Calculated properties

vdW-DF-cx gives monoclinic BaSrAs4F16 (C2/m) (remark: doubtful: it includes the strain energy of another functional's geometry) a mixing enthalpy with respect to C2/m BaAs2F8 and C2/m SrAs2F8 of 9.537 meV/atom.